* AlMe3 adsorbed on α-cristobalite SiO2(101) with 4.9 F per nm², coverage 0.61 per nm², intact: CCSD(T)-corrected RPA+rSE//r²SCAN+rVV10 (remark: not checked against measurements; counts from the monomer, though the vapour can be largely dimers) ΔE_ads (negative means binding) -0.43 eV
* Ru(0001) with adsorbed cyclo-C(CH3)CH2CH2CH2CH: RPBE//rev-vdW-DF2 (remark: the same calculation in rev-vdW-DF2 missed its lab check) binding energy to the surface (negative if bound) 0.22 eV, E_form using CH4 gas and H2 gas as references 6.19 eV
* Hf(OMe)4 adsorbed on bare β-Mo2N(001), adsorbed without dissociation, 0.69/nm²: r²SCAN+rVV10 (remark: this method missed its lab check; counts from the monomer, though the vapour can be largely dimers; the surface is metastable, as it has a lower form) ΔE_ads (negative means binding) -4.29 eV
* AlCl3 on clean In0.5Ga0.5As(110), adsorbed without dissociation, 0.69/nm²: r²SCAN+rVV10 (remark: this method missed its lab check; the alloy is an ordered stand-in; counts from the monomer, though the vapour can be largely dimers) ΔE_ads (negative means binding) -2.18 eV
* AlMeCl2 adsorbed on hydroxylated anatase TiO2(001), with 4.7 terminal OH per nm², adsorbed without dissociation, 0.78/nm²: r²SCAN+rVV10 (remark: not checked against measurements; the real surface's reconstruction is left out; counts from the monomer, though the vapour can be largely dimers) ΔE_ads (negative means binding) -1.91 eV
* trifluoroacetylacetone (enol) adsorbed on bare Mo(110), adsorbed without dissociation, 0.89/nm²: r²SCAN+rVV10 (remark: this method missed its lab check) ΔE_ads (negative means binding) -3.21 eV
* CH3CHCH2 surface species on a NbSi2(10-12) slab with silicon termination: optB88-vdW//rev-vdW-DF2 (remark: the same calculation in rev-vdW-DF2 missed its lab check) binding energy to the surface (negative if bound) -1.05 eV, E_form using CH4 gas and H2 gas as references 1.76 eV
* MoO2Cl2 on clean TiN(100), adsorbed without dissociation, 0.86/nm²: vdW-DF2 (remark: the same calculation in r2SCAN+rVV10 missed its lab check) ΔE_ads (negative means binding) -3.79 eV
* 2-dimethylaminoethanol adsorbed on bare Cu(111), adsorbed without dissociation, 1.14/nm²: r²SCAN+rVV10 (remark: this method missed its lab check) ΔE_ads (negative means binding) -1.04 eV
* CF2 adsorbed on bare Si0.5Ge0.5(100), with buckled dimers (p(2×2)), coverage 0.82 per nm², intact: HSE06-D3//r²SCAN+rVV10 (remark: the same calculation in r2SCAN+rVV10 missed its lab check; one random arrangement of the alloy) ΔE_ads (negative means binding) -2.02 eV
* dicobalt hexacarbonyl tert-butylacetylene adsorbed on amorphous InGaZnO4 with 6.9 OH per nm², adsorbed without dissociation, 0.43/nm²: HSE06-D3//r²SCAN+rVV10 (remark: not checked against measurements; one small patch, and a learned potential made the glass; the surface is metastable, as it has a lower form) ΔE_ads (negative means binding) -1.04 eV
* Zr(NMe2)4 adsorbed on hydroxylated rutile SnO2(110), with 4.7 terminal OH and 4.7 bridging OH per nm², coverage 0.78 per nm², intact: rev-vdW-DF2//r²SCAN+rVV10 (remark: not checked against measurements; the gap nearly closes, so it's sensitive to the cell and method; depends on the slab's thickness; at best metastable, as a reacted form is lower in r2SCAN+rVV10) ΔE_ads (negative means binding) -1.12 eV
* aminated m-HfO2(001) (3.8 bridging NH2, 3.8 bridging OH per nm²) with adsorbed HF, adsorbed without dissociation, 0.95/nm²: rev-vdW-DF2//r²SCAN+rVV10 (remark: not checked against measurements; the surface is metastable, as it has a lower form; at best metastable, as a reacted form is lower in r2SCAN+rVV10) ΔE_ads (negative means binding) -0.40 eV
* O2(ads) on CH2CHCH2-precovered Rh(111) with a CH2CHCH2 areal density of 2.0 × 10^14 cm⁻², 1.01 nm² surface supercell: rev-vdW-DF2 (remark: this method missed its lab check on clean surfaces) binding energy to the surface (negative if bound) -1.85 eV
* trifluoroacetylacetone (enol) adsorbed on a free monolayer of MoS2, adsorbed without dissociation, 0.72/nm²: HSE06-D3//r²SCAN+rVV10 (remark: not checked against measurements) ΔE_ads (negative means binding) -0.67 eV
* HCl on a (2×2)-O overlayer at fcc hollows on Ir(111), θ_O = 1/4 ML, adsorbed without dissociation, 0.98/nm²: rev-vdW-DF2 (remark: not checked against measurements; at best metastable, as a reacted form is lower in r2SCAN+rVV10) ΔE_ads (negative means binding) -0.50 eV